Calculated properties

According to SevenNet-l3i5 (machine-learned potential), CsNaLaRuO6 in F-43m has a ΔH<sub>mix</sub> relative to Cs<sub>2</sub>LaRuO<sub>6</sub> (Fm-3m) and Na<sub>2</sub>LaRuO<sub>6</sub> (Fm-3m) of 5.966 meV per atom.